{"formula": "KEuI3", "sg": "No. 63", "xc": "DFT-PBE", "density [g/cm³]": 4.25, "energy above competing phases [meV/atom]": 6, "cohesive energy [eV/atom]": 2.93}
{"formula": "SnSe", "sg": "No. 107", "xc": "r2SCAN+rVV10", "density [g/cm³]": 6.08, "cohesive energy [eV/atom]": 3.52, "experiment": "SnSe (Pnma): cohesive energy = 619 kJ/mol (heats of formation); SnSe (orthorhombic, Pnma): density = 6.18 g/cm³"}